DFT-HSE06 predicts that a defect pair of Be replacing Al and a N monovacancy (Be_Al–V_N) in 2H-AlN (charge -1, spin 1/2, about Cs symmetry, nucleus: Al with 4 N at 1.86 to 1.91 Å, 5.86 Å from the atom with the most spin, mean of 2 alike) (remark: the isotropic part lacks core polarization) has an isotropic ²⁷Al hyperfine coupling a of 16.0 MHz and an axial ²⁷Al hyperfine coupling b (A∥ = a + 2b) of 1.41 MHz.